Relaxed structures from a DFT study of the gas-phase protolysis Hf(CH3O)I3 + CH3OH → Hf(CH3O)2I2 + HI

They can include metastable forms and fragments. Learned potentials proposed many of the starting structures.

The reactants' complex (2 C, 7 H, 1 Hf, 3 I and 2 O atoms, singlet), relaxed in ωB97X-D3(BJ):
15
pbc="F F F"
Hf 0.17 0.044 0.224
C 2.168 1.625 2.266
H 1.935 1.264 3.281
H 3.226 1.412 2.041
H 2.002 2.714 2.223
O 1.346 0.983 1.334
I 1.996 -1.056 -1.441
I -0.999 -1.336 2.276
I -1.159 2.148 -0.831
C -1.767 -1.225 -2.279
H -0.887 -0.932 -2.865
H -2.102 -2.224 -2.593
H -2.565 -0.48 -2.408
O -1.348 -1.27 -0.903
H -2.016 -1.667 -0.327
